DFT results

Q: What does ωB97M-V/SMD//B3LYP-D4 give for aqueous Ge-Si scission with the HF/H₃O⁺ pair as the etchant (GeH(OH)₂-SiH₃ cluster for SiGe) (3 additional explicit water molecules, 1 M preassociated etchant, associative pathway) (remark: this method missed its lab check; the change with temperature is unreliable; ωB97M-V's barriers for Ge and SiGe are far above those from measured etch rates)?
A: The Gibbs energy barrier at 80 °C (largest rise from the reactants or any minimum reached first, even off the path) is 185.9 kJ/mol and the log10 of the Eyring rate per bond in s⁻¹ (80 °C, 1 mol/L of preassociated etchant) is -14.6.

Q: What does ωB97M-V/SMD//B3LYP-D4 give for the splitting of the silicon model compound SiH₂(SiH₃)-SiH₃ at the Si-Si bond by the F⁻ anion in water (with 4 extra explicit water molecules and 1 M etchant, via an associative route) (remark: this method missed its lab check; the change with temperature is unreliable)?
A: The Gibbs energy barrier at 80 °C (largest rise from the reactants or any minimum reached first) is 113.1 kJ/mol and the log10 of the Eyring rate per bond in s⁻¹ (80 °C, 1 mol/L of etchant) is -3.9.

Q: What does ωB97M-V/SMD//B3LYP-D4 give for wet-chemical oxidation of the Si-Si bond in the silicon model cluster SiH₃-SiH₃ by aqueous HO₂⁻ (1 additional explicit water molecule(s), etchant 1 mol/L, stepwise oxidation) (remark: this method missed its lab check; the change with temperature is unreliable; with so few waters the barrier may be far off)?
A: The Gibbs energy barrier at 80 °C (largest rise from the reactants or any minimum reached first) is 45.5 kJ/mol and the log10 of the Eyring rate per bond in s⁻¹ (80 °C, 1 mol/L of etchant) is 6.1.

Q: What does ωB97M-V/SMD//B3LYP-D4 give for the rupture of the Si–Br bond of the post-halogen-etch silicon model cluster Si(SiH₃)₃–Br by HF(aq) (with 3 extra explicit water molecules and 1 M etchant, via an associative route) (remark: this method missed its lab check; the change with temperature is unreliable)?
A: The Gibbs energy barrier at 80 °C (largest rise from the reactants or any minimum reached first) is 39.0 kJ/mol and the log10 of the Eyring rate per bond in s⁻¹ (80 °C, 1 mol/L of etchant) is 7.1.

Q: What does ωB97M-V/SMD//B3LYP-D4 give for the aqueous cleavage of the Si-C bond of Si(OH)2-CH2 in the ring Si(OH)2CH2(SiH2CH2)2 (a cluster model of SiC or SiCO) by HF (with 3 extra explicit water molecules and 1 M etchant, via an associative route) (remark: this method missed its lab check; the change with temperature is unreliable; a lower path may exist)?
A: The Gibbs energy barrier at 80 °C (largest rise from the reactants or any minimum reached first) is 180.2 kJ/mol and the log10 of the Eyring rate per bond in s⁻¹ (80 °C, 1 mol/L of etchant) is -13.8.

Task: estimate the ωB97M-V/SMD//B3LYP-D4 result for the aqueous cleavage of the Si-N bond of Si(NH₂)(OH)₂-NHSiH₃ (a cluster model of silicon nitride) by the HO₂⁻ anion with its O-O bond intact (with 3 extra explicit water molecules and 1 M etchant, via an associative route) (remark: this method missed its lab check; the change with temperature is unreliable; a deeper minimum may come first, from which it would be higher; ωB97M-V's Si-N barriers are far below those from measured etch rates).
Answer: Gibbs energy barrier at 80 °C (largest rise from the reactants or any minimum reached first) 51.0 kJ/mol and log10 of the Eyring rate per bond in s⁻¹ (80 °C, 1 mol/L of etchant) 5.3

Task: estimate the ωB97M-V/SMD//B3LYP-D4 result for the aqueous cleavage of the Si-O bond of Si(OH)3-OSi(OSiH3)3 (a cluster model of SiO2) by HF2⁻ (3 further explicit waters, etchant at 1 mol/L, associative path) (remark: this method missed its lab check; the change with temperature is unreliable).
Answer: Gibbs energy barrier at 80 °C (largest rise from the reactants or any minimum reached first) 61.4 kJ/mol and log10 of the Eyring rate per bond in s⁻¹ (80 °C, 1 mol/L of etchant) 3.8

Q: What does ωB97M-V/SMD//B3LYP-D4 give for solution-phase oxidation of the Ge-Ge linkage of Ge(GeH₃)₂(OH)-GeH₃ (a molecular cluster representing germanium) by CH3C(O)OOH together with HF in water (+3 explicit H2O, [preassociated etchant] = 1 M, stepwise oxidation) (remark: this method missed its lab check; the change with temperature is unreliable; probably too high, as this functional overestimates saddles with a long O-O bond; ωB97M-V's barriers for Ge and SiGe are far above those from measured etch rates)?
A: The Gibbs energy barrier at 80 °C (largest rise from the reactants or any minimum reached first) is 109.6 kJ/mol and the log10 of the Eyring rate per bond in s⁻¹ (80 °C, 1 mol/L of preassociated etchant) is -3.3.

Task: estimate the ωB97M-V/SMD//B3LYP-D4 result for Si-Ge bond breaking by OH⁻(aq) in SiGe modeled as a Si(SiH₃)₂(OH)-GeH₃ cluster (with 3 extra explicit water molecules and 1 M etchant, via an associative route) (remark: this method missed its lab check; the change with temperature is unreliable; ωB97M-V's barriers for Ge and SiGe are far above those from measured etch rates).
Answer: Gibbs energy barrier at 80 °C (largest rise from the reactants or any minimum reached first) 50.0 kJ/mol and log10 of the Eyring rate per bond in s⁻¹ (80 °C, 1 mol/L of etchant) 5.5

Task: estimate the ωB97M-V/SMD//B3LYP-D4 result for aqueous-phase Ga–As bond scission in the GaAs cluster model Ga(OH)₂(H₂O)-AsH₂ by CH3COOH (3 additional explicit waters, etchant concentration 1 mol/L, via initial coordination of the entering group to the metal) (remark: this method missed its lab check; the change with temperature is unreliable; the metal has fewer neighbors than in many solids, so may react far more easily than its film; the metal may hold too few waters; ωB97M-V's barriers on metals are below measured ones).
Answer: Gibbs energy barrier at 80 °C (largest rise from the reactants or any minimum reached first) 78.2 kJ/mol and log10 of the Eyring rate per bond in s⁻¹ (80 °C, 1 mol/L of etchant) 1.3

Task: estimate the ωB97M-V/SMD//B3LYP-D4 result for the aqueous cleavage of the Si-O bond of Si(OH)F2-OH by HO2⁻ (keeping its O-O bond) (with 3 extra explicit water molecules and 1 M etchant, via an associative route) (remark: this method missed its lab check; the change with temperature is unreliable).
Answer: Gibbs energy barrier at 80 °C (largest rise from the reactants or any minimum reached first, even off the path) 91.6 kJ/mol and log10 of the Eyring rate per bond in s⁻¹ (80 °C, 1 mol/L of etchant) -0.7

Task: estimate the ωB97M-V/SMD//B3LYP-D4 result for aqueous-phase Si–Br bond cleavage by H2O in a Si(SiH₃)₃–Br cluster representing silicon after halogen etching (4 additional explicit water molecules, pure water, associative mechanism) (remark: this method missed its lab check; the change with temperature is unreliable; rough, as its top isn't a saddle).
Answer: Gibbs energy barrier at 80 °C (largest rise from the reactants or any minimum reached first) 40.9 kJ/mol, log10 of the Eyring rate per bond in s⁻¹ (80 °C, in pure water) 6.8, Gibbs energy barrier at 160 °C (largest rise from the reactants or any minimum reached first) 53.4 kJ/mol and log10 of the Eyring rate per bond in s⁻¹ (160 °C, in pure water) 6.5

Q: What does ωB97M-V/SMD//B3LYP-D4 give for Si–O bond cleavage in SiF₃-OTi(OH)₃ (titanium silicate cluster model) by OH⁻ in aqueous solution (with 3 extra explicit water molecules and 1 M etchant, via an associative route) (remark: this method missed its lab check; the change with temperature is unreliable; the metal has fewer neighbors than in many solids, so may react far more easily than its film; the metal may hold too few waters; forms with a further bridge, which can be much lower, were left out)?
A: The Gibbs energy barrier at 80 °C (largest rise from the reactants or any minimum reached first) is 51.5 kJ/mol and the log10 of the Eyring rate per bond in s⁻¹ (80 °C, 1 mol/L of etchant) is 5.2.

Q: What does ωB97M-V/SMD//B3LYP-D4 give for Si–Si bond cleavage in SiF₃-Si(SiH₃)₂GeH₃ (SiGe cluster model) by H2O in aqueous solution (3 additional explicit water molecules, pure water, associative mechanism) (remark: this method missed its lab check; the change with temperature is unreliable)?
A: The Gibbs energy barrier at 80 °C (largest rise from the reactants or any minimum reached first) is 81.5 kJ/mol, the log10 of the Eyring rate per bond in s⁻¹ (80 °C, in pure water) is 0.8, the Gibbs energy barrier at 160 °C (largest rise from the reactants or any minimum reached first) is 95.0 kJ/mol and the log10 of the Eyring rate per bond in s⁻¹ (160 °C, in pure water) is 1.5.

Q: What does ωB97M-V/SMD//B3LYP-D4 give for the aqueous oxidation of the Si-Si bond of Si(OH)-Si at a corner of a ten-atom cage cut from silicon and capped with H, as on a (111) face (a cluster model of silicon) by peracetic acid with HF (+3 explicit H2O, [preassociated etchant] = 1 M, stepwise oxidation) (remark: this method missed its lab check; the change with temperature is unreliable)?
A: The Gibbs energy barrier at 80 °C (largest rise from the reactants or any minimum reached first) is 99.8 kJ/mol and the log10 of the Eyring rate per bond in s⁻¹ (80 °C, 1 mol/L of preassociated etchant) is -1.9.

Q: What does ωB97M-V/SMD//B3LYP-D4 give for Ga-N bond breaking by HF₂⁻(aq) in GaN modeled as a Ga(OH)F(H₂O)-NHGa(OH)₂(H₂O) cluster (3 additional explicit waters, etchant concentration 1 mol/L, via initial coordination of the entering group to the metal) (remark: this method missed its lab check; the change with temperature is unreliable; the metal has fewer neighbors than in many solids, so may react far more easily than its film; the metal may hold too few waters; ωB97M-V's barriers on metals are below measured ones; forms with a further bridge, which can be much lower, were left out)?
A: The Gibbs energy barrier at 80 °C (largest rise from the reactants or any minimum reached first) is 67.6 kJ/mol and the log10 of the Eyring rate per bond in s⁻¹ (80 °C, 1 mol/L of etchant) is 2.9.